Computed values

compound	symmetry	case	method	remark	result	measured
CuPd6AuSn4	P-3m1	(10-10) surface, 11.7 Å film	rev-vdW-DF2	-	work function 4.67 eV	-
Zn4Hg4TeSSe6	No. 6	-	HISS	-	computed band gap 0.71 eV	-
MoRu4Al3	I4/mmm	-	r2SCAN	-	density of states within about 0.4 eV of the Fermi level 0.430 states/eV per atom	-
Li2PbGeCl6	R3	neutral Ge-on-Li antisite (site 2 of 2), 40-atom cell	r2SCAN	-	net spin moment of the cell 1 μB; largest spin moment on one atom 0.104 μB	-
Fe$_{4}$CoGa(110) surface	P4/mmm	thickness t = 8.1 Å	HSE12s	-	work function 4.71 eV	-
Ta$_{3}$WS$_{6}$Se$_{2}$	Imm2	Sb-on-Se substitution, 1/4 substitution	r2SCAN+D3(BJ)	-	density of states within about 0.4 eV of the Fermi level 0.445 states/eV per atom	-
Sr2Ni4Ga3Sn	C222	Cu substituting for Ni (site 2 of 3), 1 in 12	r2SCAN	-	substitution energy 0.19 eV	-
YZrB$_{4}$	P6/mmm	-	SG4	doubtful: it includes the strain energy of another functional's geometry	formation energy -0.88 eV per atom	-
LaScO$_{2}$Se	Cmcm	-	HSE06+BSE	doubtful	binding energy of the lowest direct exciton 0.372 eV; energy of the lowest bright exciton 2.816 eV; refractive index at 589 nm with excitons 2.731	-
Zn2SiO4	I-42m	(100) surface, 9.4 Å film	rigid-ion Morse (force field)	-	surface energy 1.24 J/m²	-
Ba2AuCu	R3m	(11-20) surface, 4.5 Å film	r2SCAN	-	density of states within about 0.2 eV of the Fermi level 0.483 states/eV per atom	-
CuZn$_{2}$GaTe$_{4}$	I-42m	Bi-on-Te substitution, 1/16 substitution	OFR2	-	computed widest gap near the Fermi level 0.644 eV; computed gap between filled and empty levels 0.000 eV	-
CoNi$_{8}$	I4/mmm	Cu-on-Ni substitution (next to 1 Co and 11 Ni), 1/24 substitution	r2SCAN	-	density of states within about 0.4 eV of the Fermi level 1.089 states/eV per atom; spin polarisation near the Fermi level -74.40 %; net spin moment of the cell 22.91 μB; largest spin moment on one atom 2.079 μB	-
chalcopyrite copper aluminum diselenide	-	P-on-Cu substitution, 1/10 substitution	r2SCAN+D3(BJ)	doubtful: it includes the strain energy of another functional's geometry	substitution energy 3.00 eV	-
V$_{4}$NiGa(010) surface	Cmmm	thickness t = 12.4 Å	HSE12	doubtful: it includes the strain energy of another functional's geometry	surface energy 3.85 J/m²	-
MgAu$_{3}$Cu	C2/c	Sn-on-Mg substitution, 1/6 substitution	HSE06	-	density of states within about 0.4 eV of the Fermi level 0.234 states/eV per atom	-
CdZn$_{2}$S$_{2}$Te(11-20) surface	P3m1	thickness t = 8.1 Å	HSE06	-	ionization potential 6.04 eV	-
Zr3Au3Cu2	P-62m	(10-10) surface, 5.9 Å film	r2SCAN	-	density of states within about 0.2 eV of the Fermi level 1.271 states/eV per atom	-
Sr$_{2}$PdTeO$_{6}$	C2/m	-	HSE06	-	computed widest gap near the Fermi level 3.222 eV; computed gap between filled and empty levels 3.222 eV	-
tribarium silicate	I4/mcm	Ge-on-O substitution (next to 6 Ba), 1/20 substitution	HSE06	doubtful: the run may have ended in a false, metastable or unconverged electronic or spin state	computed widest gap near the Fermi level 1.542 eV; computed gap between filled and empty levels 0.000 eV	-
Nb$_{2}$Cr$_{3}$Co	R-3m	Ni-on-Co substitution, 1/4 substitution	SevenNet-0 (machine-learned potential)	-	substitution energy 0.01 eV	-
Hf$_{3}$Zr$_{2}$C$_{2}$N$_{3}$	C2/m	Sn-on-Zr substitution, 1/6 substitution	optB88-vdW	-	density of states within about 0.4 eV of the Fermi level 0.244 states/eV per atom	-
nickel(111) surface	Fm-3m	thickness t = 8.0 Å	r2SCAN	doubtful: it includes the strain energy of another functional's geometry	surface energy 2.12 J/m²	Ni (Fm-3m): mean surface energy 1.94 J/m² (at melting point, in vacuum, zero creep)
Sn$_{2}$Si$_{5}$Ge$_{7}$	P1	-	HSE06	-	computed widest gap near the Fermi level 0.865 eV; computed gap between filled and empty levels 0.865 eV	-
TlCl$_{2}$Br	Cm	-	r2SCAN-L	-	mean electron effective mass 0.57 electron masses	-
CoPdNi$_{4}$	P3m1	-	HSEsol	-	density of states within about 0.2 eV of the Fermi level 0.421 states/eV per atom; spin polarisation near the Fermi level -45.12 %; largest spin moment on one atom 1.966 μB	-
V2AlC	R3m	-	HSE06	-	computed band gap 0.00 eV	V2AlC (MAX phase, P63/mmc): band gap 0 eV (a metal, no gap)
Sc$_{5}$MnCu$_{4}$	P4/mmm	-	r2SCAN	doubtful	volume 17.4 Å³ per atom	-
BaPt$_{4}$B$_{4}$(001) surface	I4/m	thickness t = 5.3 Å	HISS	-	computed band gap 0.00 eV	-
Ta3S2	I4/mmm	W substituting for Ta (10-fold site), 1 in 15	r2SCAN+D3(BJ)	-	lattice constant a 3.303 Å; lattice constant c 15.58 Å; mean distance from the doped site to its 10 nearest neighbours 2.785 Å; change in volume per atom 0.297 %	-
La$_{3}$Co$_{3}$Sb	P6$_{3}$/m	-	HSE06	-	density of states within about 0.4 eV of the Fermi level 0.432 states/eV per atom; spin polarisation near the Fermi level -21.07 %; largest spin moment on one atom 1.852 μB	-
Pd$_{9}$In$_{2}$Sb	P4/mmm	neutral In-on-Pd antisite (site 4 of 4), 24-atom simulation cell, with respect to the elemental phases	r2SCAN	-	formation energy -0.34 eV	-